[r2SCAN] cubic Pd (palladium) [Im-3m, cubic]: Pd 4d orbital occupancy per atom = 9.3, centroid of the occupied Pd 4d PDOS (EF = 0) = -2.45 eV
[r2SCAN+rVV10] orthorhombic HgZnTe2 [Pmn21, orthorhombic]: Hg 5d orbital occupancy per atom = 10, normalized first moment of the occupied Hg 5d projected density of states about the VBM = -7.11 eV, Zn 3d orbital occupancy per atom = 10, normalized first moment of the occupied Zn 3d projected density of states about the VBM = -7.28 eV, Te 5s orbital occupancy per atom = 1.9, normalized first moment of the occupied Te 5s projected density of states about the VBM = -11.45 eV
[r2SCAN] cubic YCu6O8 [Fm-3m, cubic]: Y 4d orbital occupancy per atom = 1.2, centroid of the occupied Y 4d PDOS (EF = 0) = -4.50 eV, Cu 3d orbital occupancy per atom = 9.2, centroid of the occupied Cu 3d PDOS (EF = 0) = -3.04 eV, O 2p orbital occupancy per atom = 5.1, centroid of the occupied O 2p PDOS (EF = 0) = -4.04 eV
[r2SCAN] monoclinic Ca2Al3Si3O13 [P21/m, monoclinic]: Al 3p orbital occupancy per atom = 0.7, normalized first moment of the occupied Al 3p projected density of states about the VBM = -4.17 eV, Si 3p orbital occupancy per atom = 0.9, normalized first moment of the occupied Si 3p projected density of states about the VBM = -4.49 eV, O 2p orbital occupancy per atom = 5.2, normalized first moment of the occupied O 2p projected density of states about the VBM = -2.75 eV
[r2SCAN] tetragonal YTi2Pt2 [I4/mmm, tetragonal]: Y 4d orbital occupancy per atom = 2.0, centroid of the occupied Y 4d PDOS (EF = 0) = -2.14 eV, Ti 3d orbital occupancy per atom = 2.9, centroid of the occupied Ti 3d PDOS (EF = 0) = -2.29 eV, Pt 5d orbital occupancy per atom = 8.8, centroid of the occupied Pt 5d PDOS (EF = 0) = -4.45 eV
[r2SCAN] tetragonal CoAuZn5 [P4/mmm, tetragonal]: Co 3d orbital occupancy per atom = 8.0, centroid of the occupied Co 3d PDOS (EF = 0) = -2.31 eV, Au 5d orbital occupancy per atom = 9.8, centroid of the occupied Au 5d PDOS (EF = 0) = -4.88 eV, Zn 3d orbital occupancy per atom = 10, centroid of the occupied Zn 3d PDOS (EF = 0) = -7.77 eV
[r2SCAN] orthorhombic Ca3Rh4P4 [Immm, orthorhombic]: Rh 4d orbital occupancy per atom = 8.5, centroid of the occupied Rh 4d PDOS (EF = 0) = -3.04 eV, P 3p orbital occupancy per atom = 3.8, centroid of the occupied P 3p PDOS (EF = 0) = -4.35 eV
[r2SCAN] orthorhombic YMgInGa [Pmmm, orthorhombic]: Ga 4s orbital occupancy per atom = 1.3, centroid of the occupied Ga 4s PDOS (EF = 0) = -6.06 eV, Ga 4p orbital occupancy per atom = 2.4, centroid of the occupied Ga 4p PDOS (EF = 0) = -2.30 eV